DFT results

crystal, space group, theory, hyperbolic bandwidth [eV], C*ab, CIE 1976 lightness (L*), a*, colour coordinate b*, minimum plasma energy over polarizations [eV]
Sc2RuAl, Fm-3m, r²SCAN, 0.00, 6, 74, -5, 2, 4.35
orthorhombic MgAl5, Cmcm, r²SCAN, 0.00, 0.0, 97, 0.00, 0.0, 8.18
AlZrTe, P4/nmm, r²SCAN, 0.00, 2, 69, -1, -2, 2.66
monoclinic Ca2Al3Si5, Pm, r²SCAN, 0.36, 6, 71, 2, -6, 1.18
hexagonal MgCu2, P63/mmc, r²SCAN, 0.00, 7, 90, 0.00, 7, 6.46
orthorhombic Pd2PtZnAl2, Pmc21, r²SCAN, 0.00, 29, 80, 8, 28, 7.00
cubic NaLiAu4, F-43m, r²SCAN, 0.00, 16, 79, 16, 0.0, 5.92
CoGa2, P4/mmm, r²SCAN, 0.00, 8, 66, -3, 8, 4.80
tetragonal Nb5Te4, I4/m, r²SCAN, 0.00, 5, 75, 0.00, 5, 2.55
monoclinic InSn4Sb7, P21/m, r²SCAN+rVV10, 0.00, 0.0, 94, 0.00, 0.0, 4.05
CsCl-type PdIn, -, r²SCAN, 0.00, 1, 72, 1, 0.0, 7.99
rhombohedral La4ON2, R-3m, r²SCAN, 0.00, 39, 64, 17, 35, 2.79